First-principles data

Compound, Space group, Theory, Result
Rh5Pt3, #65, r²SCAN, imaginary part of the interband dielectric function at 3 eV 14; imaginary part of the interband dielectric function at 5 eV 3.9
Hf5N4, R-3m, r²SCAN, imaginary part of the interband dielectric function at 0.5 eV 104; imaginary part of the interband dielectric function at 0.75 eV 77; imaginary part of the interband dielectric function at 1 eV 60; imaginary part of the interband dielectric function at 1.25 eV 36; imaginary part of the interband dielectric function at 1.5 eV 28; imaginary part of the interband dielectric function at 2 eV 14
Tl3RhO3, #11, r2SCAN+rVV10, imaginary part of the interband dielectric function at 3 eV 7.6; imaginary part of the interband dielectric function at 5 eV 8.8
Y2HfCo, Pnma, r²SCAN, imaginary part of the interband dielectric function at 0.5 eV 65; imaginary part of the interband dielectric function at 0.75 eV 37; imaginary part of the interband dielectric function at 1 eV 35; imaginary part of the interband dielectric function at 1.25 eV 28; imaginary part of the interband dielectric function at 1.5 eV 25; imaginary part of the interband dielectric function at 2 eV 19
PdPtCuGe, F-43m, r²SCAN, imaginary part of the interband dielectric function at 3 eV 7.4; imaginary part of the interband dielectric function at 5 eV 6.2
Sc3TiNb3N8, #166, r²SCAN, imaginary part of the interband dielectric function at 3 eV 8.6; imaginary part of the interband dielectric function at 5 eV 5.5
Pd2Ag3, #11, r²SCAN, imaginary part of the interband dielectric function at 0.5 eV 63; imaginary part of the interband dielectric function at 0.75 eV 35; imaginary part of the interband dielectric function at 1 eV 26; imaginary part of the interband dielectric function at 1.25 eV 23; imaginary part of the interband dielectric function at 1.5 eV 19; imaginary part of the interband dielectric function at 2 eV 15
PdCuAg2, #216, r²SCAN, imaginary part of the interband dielectric function at 3 eV 7.9; imaginary part of the interband dielectric function at 5 eV 3.8
Sc4Pt2Zn3, P-3m1, r²SCAN, imaginary part of the interband dielectric function at 0.5 eV 73; imaginary part of the interband dielectric function at 0.75 eV 48; imaginary part of the interband dielectric function at 1 eV 41; imaginary part of the interband dielectric function at 1.25 eV 37; imaginary part of the interband dielectric function at 1.5 eV 27; imaginary part of the interband dielectric function at 2 eV 13
Ti3Mn2Ru, #123, r²SCAN, imaginary part of the interband dielectric function at 0.5 eV 66; imaginary part of the interband dielectric function at 0.75 eV 50; imaginary part of the interband dielectric function at 1 eV 33; imaginary part of the interband dielectric function at 1.25 eV 25; imaginary part of the interband dielectric function at 1.5 eV 24; imaginary part of the interband dielectric function at 2 eV 21
Au5Ga, #11, r²SCAN, imaginary part of the interband dielectric function at 3 eV 7.5; imaginary part of the interband dielectric function at 5 eV 5.4
Ba2MgFeO6, Fm-3m, r2SCAN+U, imaginary part of the interband dielectric function at 3 eV 3.8; imaginary part of the interband dielectric function at 5 eV 1.4
Zr3Ni2IrAl3, P-62m, r²SCAN, imaginary part of the interband dielectric function at 0.5 eV 64; imaginary part of the interband dielectric function at 0.75 eV 35; imaginary part of the interband dielectric function at 1 eV 22; imaginary part of the interband dielectric function at 1.25 eV 20; imaginary part of the interband dielectric function at 1.5 eV 25; imaginary part of the interband dielectric function at 2 eV 28
Ca3Ir2Si4, #12, r²SCAN, imaginary part of the interband dielectric function at 3 eV 11; imaginary part of the interband dielectric function at 5 eV 7.3
MgAu5Zn, P4/mmm, r²SCAN, imaginary part of the interband dielectric function at 3 eV 6.7; imaginary part of the interband dielectric function at 5 eV 4.1
SrAlSn2, P21/m, r²SCAN, imaginary part of the interband dielectric function at 3 eV 21; imaginary part of the interband dielectric function at 5 eV 4.8
SrCu4P3, P4/mmm, r²SCAN, imaginary part of the interband dielectric function at 3 eV 15; imaginary part of the interband dielectric function at 5 eV 8.7
ThGe, #225, r²SCAN, imaginary part of the interband dielectric function at 3 eV 13; imaginary part of the interband dielectric function at 5 eV 7.8
YPd3Au4, #71, r²SCAN, imaginary part of the interband dielectric function at 0.5 eV 96; imaginary part of the interband dielectric function at 0.75 eV 43; imaginary part of the interband dielectric function at 1 eV 30; imaginary part of the interband dielectric function at 1.25 eV 22; imaginary part of the interband dielectric function at 1.5 eV 17; imaginary part of the interband dielectric function at 2 eV 18
Sr2RhGe2, #12, r²SCAN, imaginary part of the interband dielectric function at 3 eV 8.7; imaginary part of the interband dielectric function at 5 eV 5.2
SrFe4Al8, #139, r²SCAN, imaginary part of the interband dielectric function at 3 eV 17; imaginary part of the interband dielectric function at 5 eV 11
InHf2Te4, #10, r2SCAN+rVV10, imaginary part of the interband dielectric function at 3 eV 7.5; imaginary part of the interband dielectric function at 5 eV 12
VMn5Al4, #123, r²SCAN, imaginary part of the interband dielectric function at 3 eV 16; imaginary part of the interband dielectric function at 5 eV 7.1
AuIn8Bi2, C2/m, r²SCAN, imaginary part of the interband dielectric function at 3 eV 11; imaginary part of the interband dielectric function at 5 eV 2.8
YAu4Zn2, #139, r²SCAN, imaginary part of the interband dielectric function at 3 eV 12; imaginary part of the interband dielectric function at 5 eV 5.9
Ta2WRh, #123, r²SCAN, imaginary part of the interband dielectric function at 3 eV 17; imaginary part of the interband dielectric function at 5 eV 15
PtCu3, Pm-3m, r²SCAN, imaginary part of the interband dielectric function at 3 eV 11; imaginary part of the interband dielectric function at 5 eV 5.0
MgGa6, #125, r²SCAN, imaginary part of the interband dielectric function at 0.5 eV 108; imaginary part of the interband dielectric function at 0.75 eV 90; imaginary part of the interband dielectric function at 1 eV 71; imaginary part of the interband dielectric function at 1.25 eV 62; imaginary part of the interband dielectric function at 1.5 eV 60; imaginary part of the interband dielectric function at 2 eV 45
Hf4BC2, Cmcm, r²SCAN, imaginary part of the interband dielectric function at 0.5 eV 51; imaginary part of the interband dielectric function at 0.75 eV 36; imaginary part of the interband dielectric function at 1 eV 22; imaginary part of the interband dielectric function at 1.25 eV 17; imaginary part of the interband dielectric function at 1.5 eV 14; imaginary part of the interband dielectric function at 2 eV 17
La4CeN5, #79, r²SCAN, imaginary part of the interband dielectric function at 0.5 eV 7.8; imaginary part of the interband dielectric function at 0.75 eV 6.7; imaginary part of the interband dielectric function at 1 eV 8.9; imaginary part of the interband dielectric function at 1.25 eV 3.4; imaginary part of the interband dielectric function at 1.5 eV 1.2; imaginary part of the interband dielectric function at 2 eV 3.3
Re3Pd, #194, r²SCAN, imaginary part of the interband dielectric function at 0.5 eV 33; imaginary part of the interband dielectric function at 0.75 eV 55; imaginary part of the interband dielectric function at 1 eV 51; imaginary part of the interband dielectric function at 1.25 eV 31; imaginary part of the interband dielectric function at 1.5 eV 31; imaginary part of the interband dielectric function at 2 eV 36
protactinium dicarbide, #139, r²SCAN, imaginary part of the interband dielectric function at 0.5 eV 57; imaginary part of the interband dielectric function at 0.75 eV 14; imaginary part of the interband dielectric function at 1 eV 5.1; imaginary part of the interband dielectric function at 1.25 eV 2.7; imaginary part of the interband dielectric function at 1.5 eV 4.0; imaginary part of the interband dielectric function at 2 eV 10